C4H12N10O8 in P-1 was studied in r²SCAN+rVV10, where its average atomic basin volume of carbon from Bader analysis equals 6.4 Å³, its average atomic basin volume of hydrogen from Bader analysis equals 2.3 Å³, its average atomic basin volume of oxygen from Bader analysis equals 16.5 Å³ and its average atomic basin volume of nitrogen from Bader analysis equals 11.9 Å³.
NaH2ICl8 in C2/m, #12 was studied in r²SCAN+rVV10, where its average atomic basin volume of sodium from Bader analysis equals 9.3 Å³, its average atomic basin volume of hydrogen from Bader analysis equals 3.9 Å³, its average atomic basin volume of iodine from Bader analysis equals 16.9 Å³ and its average atomic basin volume of chlorine from Bader analysis equals 32.3 Å³.
Na3In3IrO8 in R-3m was studied in r2SCAN, where its average atomic basin volume of sodium from Bader analysis equals 8.1 Å³, its average atomic basin volume of indium from Bader analysis equals 12.3 Å³, its average atomic basin volume of iridium from Bader analysis equals 12.5 Å³ and its average atomic basin volume of oxygen from Bader analysis equals 14.9 Å³.
Within r²SCAN+rVV10, Ba2AgAuBi2 in P-6m2, #187 is found to have an average atomic basin volume of barium from Bader analysis of 28.6 Å³, an average atomic basin volume of silver from Bader analysis of 27.5 Å³, an average atomic basin volume of gold from Bader analysis of 31.6 Å³ and an average atomic basin volume of bismuth from Bader analysis of 39.2 Å³.
Within r2SCAN, TiCoOsAl in F-43m, #216 is found to have an average atomic basin volume of titanium from Bader analysis of 8.6 Å³, an average atomic basin volume of cobalt from Bader analysis of 14.3 Å³, an average atomic basin volume of osmium from Bader analysis of 24.6 Å³ and an average atomic basin volume of aluminum from Bader analysis of 5.1 Å³.
Sr2ZnReO6 in P21/c, #14 was studied in r2SCAN, where its average atomic basin volume of strontium from Bader analysis equals 15.7 Å³, its average atomic basin volume of zinc from Bader analysis equals 8.3 Å³, its average atomic basin volume of rhenium from Bader analysis equals 9.1 Å³ and its average atomic basin volume of oxygen from Bader analysis equals 12.5 Å³.
Within r²SCAN+rVV10, C10H8BrS8 in C2/c is found to have an average atomic basin volume of carbon from Bader analysis of 9.6 Å³, an average atomic basin volume of hydrogen from Bader analysis of 6.2 Å³, an average atomic basin volume of sulfur from Bader analysis of 22.4 Å³ and an average atomic basin volume of bromine from Bader analysis of 42.8 Å³.
Within r²SCAN+U, Mg3Fe3O8 in R-3m, #166 is found to have an average atomic basin volume of magnesium from Bader analysis of 4.4 Å³, an average atomic basin volume of iron from Bader analysis of 8.7 Å³ and an average atomic basin volume of oxygen from Bader analysis of 13.3 Å³.
Within r2SCAN, NaMgBr2Cl in Cmcm is found to have an average atomic basin volume of sodium from Bader analysis of 10.0 Å³, an average atomic basin volume of magnesium from Bader analysis of 5.9 Å³, an average atomic basin volume of bromine from Bader analysis of 36.9 Å³ and an average atomic basin volume of chlorine from Bader analysis of 31.1 Å³.
Within r²SCAN+rVV10, Ag2PbRuBr8 in P2/m, #10 is found to have an average atomic basin volume of silver from Bader analysis of 19.7 Å³, an average atomic basin volume of lead from Bader analysis of 24.5 Å³, an average atomic basin volume of ruthenium from Bader analysis of 14.3 Å³ and an average atomic basin volume of bromine from Bader analysis of 32.3 Å³.
C4H10K2O12P4Zn2 in P-1, #2 was studied in r²SCAN+rVV10, where its average atomic basin volume of potassium from Bader analysis equals 20.2 Å³, its average atomic basin volume of zinc from Bader analysis equals 10.7 Å³, its average atomic basin volume of hydrogen from Bader analysis equals 4.8 Å³, its average atomic basin volume of carbon from Bader analysis equals 10.4 Å³, its average atomic basin volume of phosphorus from Bader analysis equals 3.4 Å³ and its average atomic basin volume of oxygen from Bader analysis equals 16.9 Å³.
Within r2SCAN, ScPd8 in I4/mmm, #139 is found to have an average atomic basin volume of scandium from Bader analysis of 9.6 Å³ and an average atomic basin volume of palladium from Bader analysis of 16.0 Å³.
Within r²SCAN+rVV10, C26H40FeN2O2 in P-1, #2 is found to have an average atomic basin volume of nitrogen from Bader analysis of 11.1 Å³, an average atomic basin volume of hydrogen from Bader analysis of 6.3 Å³, an average atomic basin volume of iron from Bader analysis of 10.3 Å³, an average atomic basin volume of carbon from Bader analysis of 8.7 Å³ and an average atomic basin volume of oxygen from Bader analysis of 18.6 Å³.
LaCeGe4 in I-4m2 was studied in r2SCAN, where its average atomic basin volume of lanthanum from Bader analysis equals 23.4 Å³, its average atomic basin volume of cerium from Bader analysis equals 22.7 Å³ and its average atomic basin volume of germanium from Bader analysis equals 24.0 Å³.
Within r2SCAN, Pd2As2O7 in C2/m, #12 is found to have an average atomic basin volume of palladium from Bader analysis of 19.6 Å³, an average atomic basin volume of arsenic from Bader analysis of 7.9 Å³ and an average atomic basin volume of oxygen from Bader analysis of 14.4 Å³.
Within r2SCAN, Sc2AgZn2 in P4/mbm, #127 is found to have an average atomic basin volume of scandium from Bader analysis of 12.2 Å³, an average atomic basin volume of silver from Bader analysis of 25.6 Å³ and an average atomic basin volume of zinc from Bader analysis of 21.3 Å³.
Within r²SCAN+rVV10, Na4Ba3As4 in Immm is found to have an average atomic basin volume of sodium from Bader analysis of 9.7 Å³, an average atomic basin volume of barium from Bader analysis of 30.1 Å³ and an average atomic basin volume of arsenic from Bader analysis of 43.5 Å³.
Within r²SCAN+rVV10, ordered Ba0.75Ca0.25S in P4/mmm, #123 is found to have an average atomic basin volume of barium from Bader analysis of 26.9 Å³, an average atomic basin volume of calcium from Bader analysis of 15.5 Å³ and an average atomic basin volume of sulfur from Bader analysis of 37.0 Å³.
Within r2SCAN, Ba2InSn3 in Cm is found to have an average atomic basin volume of barium from Bader analysis of 30.8 Å³, an average atomic basin volume of indium from Bader analysis of 35.2 Å³ and an average atomic basin volume of tin from Bader analysis of 39.3 Å³.
Within r2SCAN, CaCu2Al2 in I4/mmm, #139 is found to have an average atomic basin volume of calcium from Bader analysis of 13.8 Å³, an average atomic basin volume of copper from Bader analysis of 25.1 Å³ and an average atomic basin volume of aluminum from Bader analysis of 12.2 Å³.
Within r2SCAN, SrZn2AsN in Cmcm, #63 is found to have an average atomic basin volume of strontium from Bader analysis of 17.5 Å³, an average atomic basin volume of zinc from Bader analysis of 13.6 Å³, an average atomic basin volume of arsenic from Bader analysis of 26.8 Å³ and an average atomic basin volume of nitrogen from Bader analysis of 16.2 Å³.
ScZrPt2Zn2 in P-3m1, #164 was studied in r2SCAN, where its average atomic basin volume of scandium from Bader analysis equals 10.6 Å³, its average atomic basin volume of zirconium from Bader analysis equals 13.8 Å³, its average atomic basin volume of platinum from Bader analysis equals 24.8 Å³ and its average atomic basin volume of zinc from Bader analysis equals 13.7 Å³.
Within r²SCAN+rVV10, C15H13NO3 in P-1, #2 is found to have an average atomic basin volume of carbon from Bader analysis of 9.5 Å³, an average atomic basin volume of hydrogen from Bader analysis of 6.5 Å³, an average atomic basin volume of oxygen from Bader analysis of 16.8 Å³ and an average atomic basin volume of nitrogen from Bader analysis of 11.0 Å³.
CuFeCr4Se4S4 in F-43m, #216 was studied in r2SCAN, where its average atomic basin volume of copper from Bader analysis equals 14.9 Å³, its average atomic basin volume of iron from Bader analysis equals 13.3 Å³, its average atomic basin volume of chromium from Bader analysis equals 10.0 Å³, its average atomic basin volume of selenium from Bader analysis equals 26.0 Å³ and its average atomic basin volume of sulfur from Bader analysis equals 23.2 Å³.
ScZr2Cu3 in P4/mmm was studied in r2SCAN, where its average atomic basin volume of scandium from Bader analysis equals 11.6 Å³, its average atomic basin volume of zirconium from Bader analysis equals 15.9 Å³ and its average atomic basin volume of copper from Bader analysis equals 20.0 Å³.
Within r2SCAN, Zr5Si2Bi2 in Cmce, #64 is found to have an average atomic basin volume of zirconium from Bader analysis of 16.4 Å³, an average atomic basin volume of silicon from Bader analysis of 22.8 Å³ and an average atomic basin volume of bismuth from Bader analysis of 33.7 Å³.
Sr5Al2Bi in I4/mcm, #140 was studied in r2SCAN, where its average atomic basin volume of strontium from Bader analysis equals 25.6 Å³, its average atomic basin volume of aluminum from Bader analysis equals 49.8 Å³ and its average atomic basin volume of bismuth from Bader analysis equals 68.1 Å³.
Zr3GaAl3 in C2/m, #12 was studied in r2SCAN, where its average atomic basin volume of zirconium from Bader analysis equals 17.3 Å³, its average atomic basin volume of gallium from Bader analysis equals 24.6 Å³ and its average atomic basin volume of aluminum from Bader analysis equals 18.9 Å³.
Y6Ni2Ag in Immm, #71 was studied in r2SCAN, where its average atomic basin volume of yttrium from Bader analysis equals 21.8 Å³, its average atomic basin volume of nickel from Bader analysis equals 26.9 Å³ and its average atomic basin volume of silver from Bader analysis equals 39.5 Å³.
Within r2SCAN, BaPd2In2 in I4/mmm is found to have an average atomic basin volume of barium from Bader analysis of 26.9 Å³, an average atomic basin volume of palladium from Bader analysis of 24.6 Å³ and an average atomic basin volume of indium from Bader analysis of 23.9 Å³.
MnAu2Zn6 in C2/m was studied in r2SCAN, where its average atomic basin volume of manganese from Bader analysis equals 11.8 Å³, its average atomic basin volume of gold from Bader analysis equals 20.9 Å³ and its average atomic basin volume of zinc from Bader analysis equals 13.5 Å³.
Within r2SCAN, MgCu2Zn3 in Cmcm is found to have an average atomic basin volume of magnesium from Bader analysis of 7.0 Å³, an average atomic basin volume of copper from Bader analysis of 16.5 Å³ and an average atomic basin volume of zinc from Bader analysis of 16.7 Å³.